DFT results

r2SCAN predicts that SrIrGe3 [I4mm] has a percent change in lattice parameter a per 1% change in volume of 0.35 and a per cent change in c-axis length for a unit-cell volume change of 1 per cent of 0.29. r2SCAN predicts that BiS2 [P21] has a refractive index nb (E ∥ b) of 3.386, a nz of 3.402 and an index of refraction for a-polarized light of 3.625. r²SCAN+rVV10 predicts that BaCaCdSb2 [Cmc21] (at T = 600 K) has a 100 × F_cubic/F_harmonic at classical thermal displacements of 28, a % of heat-carrying phonon scattering from 4ph processes of 14 and a coherence contribution to lattice thermal conductivity in percent of 14. r²SCAN and HSE06 gives CuMgZnF6 [P42nm] a high-frequency dielectric constant ε∞ of 2.23, a vibrational part of the static dielectric constant of 4.21, a refractive index of 1.49, a refractive index anisotropy (Δn) of 0.011, a normal-incidence reflectivity from ε∞ of 0.039 and an electronic polarizability αe of 6.99 Å³ per formula unit. r²SCAN+rVV10 gives 4H-PbI2 (at T = 300 K) a median free path of the heat carriers of 12 nm, a median vg of heat-carrying phonons of 1.0 km/s and a median relaxation time of heat-carrying phonons of 11 ps. r²SCAN + spin-orbit coupling predicts that conduction electrons in NaEr(PO4)F [C2/m] has a S (900 K, doping 1e+18 cm⁻³) of -548 μV K⁻¹, a S (900 K, doping 1e+19 cm⁻³) of -351 μV K⁻¹ and a S (900 K, doping 1e+20 cm⁻³) of -168 μV K⁻¹. r²SCAN + spin-orbit coupling gives holes in ScGaAl2O6 [C2/c] a S (900 K, doping 1e+18 cm⁻³) of 799 μV K⁻¹, a S (900 K, doping 1e+19 cm⁻³) of 600 μV K⁻¹, a S (900 K, doping 1e+20 cm⁻³) of 402 μV K⁻¹ and a S (900 K, doping 1e+21 cm⁻³) of 204 μV K⁻¹. HSE06 + spin-orbit coupling predicts that conduction electrons in IO2F [P212121] has a S (300 K, doping 1e+18 cm⁻³) of -536 μV K⁻¹, a S (300 K, doping 1e+19 cm⁻³) of -338 μV K⁻¹, a S (300 K, doping 1e+20 cm⁻³) of -144 μV K⁻¹ and a S (300 K, doping 1e+21 cm⁻³) of -34 μV K⁻¹. r²SCAN + spin-orbit coupling predicts that free holes in Ba4SbPO [I4mm] (remark: The undoped crystal's own electrons and holes change the coefficient by 10 μV/K or more up to 10¹⁸ per cm³ at 900 K, and the second set's often at heavier doping and lower temperature too. Those values hang on the gap, and on giving electrons and holes the same relaxation time. r2SCAN usually makes a gap too narrow. HSE06 gives these bands a gap of 1.07 eV) has a S (900 K, doping 1e+18 cm⁻³) of 465 μV K⁻¹, a S (900 K, doping 1e+19 cm⁻³) of 389 μV K⁻¹, a S (900 K, doping 1e+20 cm⁻³) of 215 μV K⁻¹ and a S (900 K, doping 1e+21 cm⁻³) of 108 μV K⁻¹. r2SCAN gives KTh2V3O12 [C2/c] a high-frequency dielectric constant ε∞ of 4.00, a refractive index of 2.00, a refractive index anisotropy (Δn) of 0.127, a normal-incidence reflectivity from ε∞ of 0.111, an electronic polarizability αe of 31.4 Å³ per formula unit and a largest ωLO among the polar modes of 968 cm⁻¹. HSE06 + spin-orbit coupling predicts that Y6NiBr10 [P-1] has a σ/τ (undoped, 600 K) of 0.0020 ×10¹⁸ per Ω m s and a σ/τ (undoped, 900 K) of 0.058 ×10¹⁸ per Ω m s. r²SCAN+U gives GaSnMoO6 [P42nm] (at T = 600 K) a 100 × F_cubic/F_harmonic at classical thermal displacements of 19, a % of heat-carrying phonon scattering from 4ph processes of 8 and a coherence contribution to lattice thermal conductivity in percent of 13. r²SCAN+rVV10 gives AlSe [P-6m2] (remark: without LO-TO splitting) a maximum zone-center phonon frequency (no LO-TO splitting) of 461 cm⁻¹. r2SCAN gives YBiO2S [P3m1] a max. thickness-shear k² of 6.1 %, a maximum e31,f of a clamped film of 1.05 C/m2 and a max. energy harvesting FoM of 4.3 GPa. HSE06 + spin-orbit coupling gives electrons in BiTaO4 [P-1] a S (300 K, doping 1e+18 cm⁻³) of -644 μV K⁻¹, a S (300 K, doping 1e+19 cm⁻³) of -446 μV K⁻¹, a S (300 K, doping 1e+20 cm⁻³) of -252 μV K⁻¹ and a S (300 K, doping 1e+21 cm⁻³) of -82 μV K⁻¹. r2SCAN gives LaMg2ZnP3 [P63/mmc] (at T = 300 K) a lattice thermal conductivity along the a axis of 10 W/m-K, a lattice thermal conductivity along the b axis of 10 W/m-K and a κL along c of 4.3 W/m-K.